Simulation summary

According to PBE, AgBaSmSe3 (space group Cmcm, no. 63) has a ρ_calc of 6.21 g/cm^3 and an energy relative to the most stable decomposition products of -37 meV atom⁻¹. At the r2SCAN+rVV10 level, KCN (space group Imm2) shows a ρ_calc of 1.64 g/cm^3, an energy relative to the most stable decomposition products of 147 meV atom⁻¹ and a cohesive energy per atom of 4.86 eV atom⁻¹. Measurements on KCN (Fm-3m) find a density of 1.56 g/cm³ (given as specific gravity). At the r2SCAN level, InIrS (space group Pmn21, no. 31) shows a ρ_calc of 10.20 g/cm^3, a cohesive energy per atom of 4.52 eV atom⁻¹ and a N(EF) of 0.10 per eV per atom. According to PBE, CaPd2In (space group Fm-3m, no. 225) has a ρ_calc of 7.79 g/cm^3, an energy relative to the most stable decomposition products of 9 meV atom⁻¹, a cohesive energy per atom of 3.56 eV atom⁻¹ and a N(EF) of 0.50 per eV per atom. According to r2SCAN, ThSbTe (space group P4/nmm, no. 129) has a ρ_calc of 8.80 g/cm^3, an energy relative to the most stable decomposition products of -45 meV atom⁻¹, a cohesive energy per atom of 4.80 eV atom⁻¹ and a N(EF) of 0.40 per eV per atom. According to r2SCAN+U, Mn2VWO6 (space group P1, no. 1) has a ρ_calc of 6.63 g/cm^3 and an energy relative to the most stable decomposition products of 61 meV atom⁻¹. At the r2SCAN level, USiB (space group Imma, no. 74) (no spin) shows a ρ_calc of 11.20 g/cm^3, a cohesive energy per atom of 5.72 eV atom⁻¹ and a N(EF) of 1.273 per eV per atom. According to r2SCAN, NaCa2Ru3O9 (space group P-3c1, no. 165) has a ρ_calc of 5.41 g/cm^3, an energy relative to the most stable decomposition products of 20 meV atom⁻¹, a cohesive energy per atom of 5.15 eV atom⁻¹ and a N(EF) of 0.17 per eV per atom. According to PBE, Mg2Cu (space group Fddd, no. 70) has a ρ_calc of 3.41 g/cm^3, an energy relative to the most stable decomposition products of -35 meV atom⁻¹, a cohesive energy per atom of 2.29 eV atom⁻¹ and a N(EF) of 0.29 per eV per atom. According to r2SCAN, UOsIrBe2 (space group P4/nmm, no. 129) has a ρ_calc of 14.61 g/cm^3, an energy relative to the most stable decomposition products of 85 meV atom⁻¹, a cohesive energy per atom of 6.04 eV atom⁻¹ and a N(EF) of 0.81 per eV per atom. At the r2SCAN level, SiAsH (space group P213, no. 198) shows a ρ_calc of 3.31 g/cm^3, an energy relative to the most stable decomposition products of 60 meV atom⁻¹ and a cohesive energy per atom of 3.31 eV atom⁻¹. According to r2SCAN+rVV10, Mo3N4S7Cl4 (space group P1, no. 1) has a ρ_calc of 2.83 g/cm^3, an energy relative to the most stable decomposition products of 60 meV atom⁻¹ and a cohesive energy per atom of 4.18 eV atom⁻¹.